Computed values

compound & space group & system & expt. & method & result \\
\hline
ZrAsS & P4/nmm & - & - & HSE06+D3 & density 6.35 g/cm³; energy above competing phases 109 meV/atom \\
Co12BaSi6 & R-3m, #166 & spin polarisation off & - & DFT (r2SCAN) & density 6.85 g/cm³; cohesive energy 4.70 eV/atom; states at Fermi level 0.852 per eV per atom \\
orthorhombic vanadium pentoxide & Pmmn, #59 & - & density 3.32 g/cm³ (293 K) & r2SCAN+U & density 3.38 g/cm³; energy above competing phases 11 meV/atom \\
RbLiTe & P4/nmm & - & - & r2SCAN+rVV10 & density 3.83 g/cm³; energy above competing phases -65 meV/atom; cohesive energy 2.90 eV/atom \\
perovskite MnVO3 & Pnma & - & - & r2SCAN+U & density 5.11 g/cm³; energy above competing phases 57 meV/atom \\
FeScGe & P-62m, #189 & - & - & DFT (r2SCAN) & density 5.87 g/cm³; energy above competing phases 21 meV/atom; cohesive energy 4.76 eV/atom; states at Fermi level 0.24 per eV per atom \\
beryllium selenate (BeSeO4) & I-4, #82 & - & - & DFT (r2SCAN) & density 3.27 g/cm³; energy above competing phases -63 meV/atom; cohesive energy 4.38 eV/atom \\
bismuth chloride (BiCl3) & Pnma, #62 & - & BiCl3 (Pna21): density 4.75 g/cm³ (printed as specific gravity); BiCl3 (phase not stated): cohesive energy 2.47 eV per atom (heats of formation) & r2SCAN+rVV10 & density 5.04 g/cm³; cohesive energy 2.84 eV/atom \\
hafnium silicate (HfSiO4) & I4_1/amd, #141 & - & density 7 g/cm³ (hafnon, zircon type) & DFT (r2SCAN) & density 6.95 g/cm³; energy above competing phases -40 meV/atom; cohesive energy 7.18 eV/atom \\
barium bromate (Ba(BrO3)2) & C2/c, #15 & - & - & r2SCAN+rVV10 & density 4.21 g/cm³; energy above competing phases 102 meV/atom; cohesive energy 3.27 eV/atom \\
TiV5 & C2/m & - & - & DFT (r2SCAN) & density 5.81 g/cm³; energy above competing phases 11 meV/atom; cohesive energy 4.67 eV/atom; states at Fermi level 0.89 per eV per atom \\
nickel orthotitanate (Ni2TiO4) & Fd-3m, #227 & - & - & r2SCAN+U & density 5.23 g/cm³; energy above competing phases 3 meV/atom \\
perovskite scandium chromite & - & - & - & r2SCAN+U+rVV10 & density 4.87 g/cm³ \\
Fe4LuB & P6/mmm, #191 & - & - & DFT (r2SCAN) & density 8.89 g/cm³; energy above competing phases 34 meV/atom; cohesive energy 5.05 eV/atom; states at Fermi level 0.36 per eV per atom \\
Co2Nd5O12 & C2/m, #12 & - & - & hybrid DFT (HSE06) & density 6.52 g/cm³; energy above competing phases 88 meV/atom \\
rhombohedral bismuth telluride & R-3m, #166 & - & density 7.7 g/cm³ (300 K), cohesive energy 2.34 eV per atom (heats of formation) & r2SCAN+rVV10 & density 7.59 g/cm³; energy above competing phases -64 meV/atom; cohesive energy 2.79 eV/atom \\
Ir2Sc3 & P-3m1, #164 & - & - & DFT (r2SCAN) & density 8.86 g/cm³; energy above competing phases 31 meV/atom; cohesive energy 6.18 eV/atom; states at Fermi level 0.68 per eV per atom \\
MgGeAs2 & I-42d & - & - & DFT (r2SCAN) & density 4.16 g/cm³; energy above competing phases 8 meV/atom; cohesive energy 3.19 eV/atom \\
GaZn2AgSe4 & I-4, #82 & - & - & DFT (r2SCAN) & density 5.45 g/cm³; energy above competing phases 21 meV/atom; cohesive energy 3.02 eV/atom \\
CoFe6Ge & P4/mmm, #123 & - & - & DFT (r2SCAN) & density 8.17 g/cm³; energy above competing phases 31 meV/atom; cohesive energy 4.64 eV/atom; states at Fermi level 0.56 per eV per atom \\
SnGaNi6 & P4/mmm, #123 & - & - & DFT (r2SCAN) & density 9.49 g/cm³; energy above competing phases 9 meV/atom; cohesive energy 4.45 eV/atom; states at Fermi level 0.42 per eV per atom \\
RbNaPbO3 & Cmcm & - & - & r2SCAN+rVV10 & density 5.80 g/cm³; energy above competing phases 49 meV/atom; cohesive energy 3.67 eV/atom \\
Ni7O8 & Fm-3m, #225 & - & - & r2SCAN+U & density 6.27 g/cm³; energy above competing phases -15 meV/atom \\
Mg5SeS4 & C2/m & - & - & DFT (r2SCAN) & density 3.00 g/cm³; energy above competing phases 10 meV/atom; cohesive energy 3.92 eV/atom \\
Rb8Co3O8 & C2/m & - & - & DFT (r2SCAN) & density 3.68 g/cm³; energy above competing phases 6 meV/atom; cohesive energy 3.66 eV/atom \\
BaY2Si2O7F2 & P-1 & - & - & DFT (r2SCAN) & density 4.63 g/cm³; energy above competing phases -7 meV/atom; cohesive energy 6.61 eV/atom \\
dicobalt silicide (Co2Si) & Pnma, #62 & - & density 7.28 g/cm³ (273 K) & DFT (r2SCAN) & density 7.74 g/cm³; energy above competing phases 4 meV/atom; cohesive energy 5.02 eV/atom; states at Fermi level 0.47 per eV per atom \\
gamma-sodium ferrite & - & - & NaFeO2 (phase not stated): density 4.05 g/cm³ & r2SCAN+U & density 3.31 g/cm³; energy above competing phases 10 meV/atom \\
cubic potassium antimonide & - & - & density 2.59 g/cm³ (cubic, X-ray density) & DFT (r2SCAN) & density 2.63 g/cm³; energy above competing phases 15 meV/atom; cohesive energy 1.82 eV/atom \\
Nb3Se2 & I4/mmm, #139 & - & - & r2SCAN+rVV10 & density 7.42 g/cm³; energy above competing phases 22 meV/atom; cohesive energy 5.87 eV/atom; states at Fermi level 0.37 per eV per atom \\
CoMgO2 & P2_1/m, #11 & - & - & r2SCAN+U & density 5.04 g/cm³; energy above competing phases 4 meV/atom \\
Ga4PdRu3 & P4/mmm, #123 & - & - & DFT (r2SCAN) & density 10.41 g/cm³; energy above competing phases 28 meV/atom; cohesive energy 4.71 eV/atom; states at Fermi level 0.57 per eV per atom \\